amorphous HfO2 with 6.7 OH per nm² by r²SCAN ΔSCF on r²SCAN+rVV10 geometries (remark: its lab check passed, but had no case like this; one small patch, and a learned potential made the glass; its calibration, in a metal, may not carry over) => core-level Hf 4f7/2 binding energy (interior line, about 6 Å deep, from the vacuum level, calibrated to one measured line) 20.53 eV
OH-terminated amorphous SiO2 (4.1 OH nm⁻²), band of the umbrella of CH3 bonded to C (one mode per cell) at the reacting site after the step O-H* + Si(nPr)Cl3 → O-Si(nPr)Cl2* + HCl, 1.5 nm² cell by rev-vdW-DF2 (remark: not checked against measurements; one small patch, and a learned potential made the glass; the product may have lower forms) => infrared intensity (per cell, field normal to the surface) 0.5 km/mol
calcium monosilicide (space group Cmcm, No. 63), native Ca interstitial by RPBE + transition-state theory with r²SCAN vibrations (remark: the same calculation in r2SCAN missed its lab check on diffusion in compounds) => log10 of the defect's own diffusion coefficient in cm²/s at 300 °C (along c) -10.6
In-Ga-Zn oxide (amorphous, 3:2:1 metal atomic ratio), In atom (neighbours O at 2.16, 2.21, 2.23, 2.24 and 2.37 Å; H at 1.87 Å; nearest metal Ga at 3.12 Å; 1.87 Å from the defect) at interstitial H (charge -1; as H on metal; nearest metals In at 1.9 Å, In at 2.0 Å, Ga at 2.8 Å, Ga at 3.0 Å and In at 3.5 Å) by HSE06 ΔSCF on r²SCAN geometries (remark: not checked against measurements; a learned potential made the glass; the structure isn't a minimum in HSE06; usually not the lowest form at this charge; without the cell's charged background, about 0.2 eV higher per unit of positive charge) => core-level In 3d binding-energy shift (relative to its element's mean in the defect-free film) 0.03 eV
gas-phase reaction Si(CH3)3(OCH3) + SiH3NHSiH3 → Si(CH3)3(N(SiH3)2) + CH3OH, second reactant: a molecular model of an imide bridge; surface modeled: silicon nitride by transition-state theory with Eckart tunneling on PW6B95-D3(BJ)//ωB97X-D3(BJ) (remark: not checked against measurements) => log10 of the rate constant in cm³ molecule⁻¹ s⁻¹ (100 °C, high-pressure limit) -38.6, log10 of the rate constant in cm³ molecule⁻¹ s⁻¹ (200 °C, high-pressure limit) -33.9, log10 of the rate constant in cm³ molecule⁻¹ s⁻¹ (300 °C, high-pressure limit) -30.8, log10 of the rate constant in cm³ molecule⁻¹ s⁻¹ (400 °C, high-pressure limit) -28.5
In-Ga-Zn oxide (amorphous, 2:1:1 metal atomic ratio), random atom, defect-free by HSE06 ΔSCF on r²SCAN geometries (remark: not checked against measurements; a learned potential made the glass) => core-level Ga 2p binding-energy shift (relative to its element's mean in the defect-free film, mean over 14 sites) -0.05 eV, core-level Ga 2p binding-energy shift (relative to its element's mean in the defect-free film, lowest of 14 sites) -0.34 eV, core-level Ga 2p binding-energy shift (relative to its element's mean in the defect-free film, highest of 14 sites) 0.43 eV, scatter (1σ) of the core-level Ga 2p binding-energy shift (over 14 sites) 0.24 eV, core-level Ga 2p binding-energy shift (relative to its element's mean in the defect-free film, mean over the 8 sites where it's bonded to 4 O) -0.06 eV, core-level Ga 2p binding-energy shift (relative to its element's mean in the defect-free film, mean over the 5 sites where it's bonded to 5 O) -0.02 eV
amorphous In-Ga oxide (In:Ga = 2:1), Ga atom (bonded to 6 O; 3.63 Å from the defect) at an O vacancy holding one H (charge +1; as H on metal; the missing O was bonded to 2 In and 1 Ga; nearest metals In at 2.0 Å, In at 2.1 Å, Ga at 2.8 Å, In at 3.1 Å and Ga at 3.2 Å) by LAK on r²SCAN geometries (remark: such values missed their lab check; a learned potential made the glass; includes a lasting rearrangement of the glass) => quadrupole coupling C_Q of ⁷¹Ga 24.3 MHz
bond scission of adsorbed CH2CHCHCH2O that gives CH2CHCHCHO* and H* on rhodium (111) by non-spin-polarized r²SCAN+rVV10//rev-vdW-DF2 (remark: the same calculation in rev-vdW-DF2 missed its lab check; these minima needn't be the lowest) => forward barrier from the local minimum just before the transition state 0.135 eV, reverse barrier from the local minimum just after the transition state 0.847 eV